Simulation summary

formula, theory, remark, reaction energy (electronic) [eV], reaction Gibbs energy at 200 °C with all gaseous species at partial pressures of 1 bar [eV], reaction Gibbs energy at 300 °C with all gaseous species at partial pressures of 1 bar [eV], reaction Gibbs energy at 400 °C with all gaseous species at partial pressures of 1 bar [eV]
reaction Mo(N(CH3)2)4(g) + 8 O2(g) → Mo(s) + 8 CO2(g) + 12 H2(g) + 2 N2(g), RPBE//rev-vdW-DF2, "this method missed its lab check, putting depositions too far uphill", -29.34, -38.99, -40.55, -42.13